We ran PBEsol on ScAuO (P4/nmm) and found that its average volume per atom is 15 Å³/atom.